According to RPBE+U, the (10-10) surface of Zn3SSe2 (P63mc) (3.4 Å film) (remark: doubtful: it includes the strain energy of another functional's geometry) has a surface energy σ of 0.15 J/m^2.

At the MACE-MPA-0 (machine-learned potential) level, the (111) surface of Ta (Im-3m) (6.7 Å film) shows a surface energy σ of 2.69 J/m^2. As measured, Ta (Im-3m) has a mean surface energy of 2.5 J/m² (solid at melting point).

According to DFT-LDA, a (11-20) slab of ZnHg2S2Se (P3m1, no. 156) (8.3 Å thick layer) (remark: doubtful: it includes the strain energy of another functional's geometry) has a surface energy σ of 0.38 J/m^2.

According to MACE-MPA-0+D3(BJ) (machine-learned potential), a (11-20) slab of ordered Mg0.5Zn0.5O (R-3m, no. 166) (4.6 Å thick layer) has a surface energy σ of 2.25 J/m^2.

At the DFT (PBE) level, the (001) surface of rock-salt NbC (Fm-3m) (4.4 Å film) (remark: doubtful: it includes the strain energy of another functional's geometry) shows a surface energy σ of 1.50 J/m^2. Measurements on NbC (Fm-3m) find a mean surface energy of 2.35 J/m².

At the r2SCAN meta-GGA level, a (110) slab of ordered RuGe0.5Si0.5 (P4/mmm, no. 123) (4.2 Å thick layer) (remark: doubtful: it includes the strain energy of another functional's geometry) shows a surface energy σ of 1.64 J/m^2.

At the DFT (PBE) level, a (101) slab of ZnIn2 (I4/mcm, no. 140) (8.4 Å thick layer) (remark: doubtful: it includes the strain energy of another functional's geometry) shows a surface energy σ of 0.40 J/m^2.

At the DFT (PBEsol) level, a (001) slab of rock-salt cadmium(II) selenide (8.5 Å thick layer) shows a surface energy σ of 0.34 J/m^2.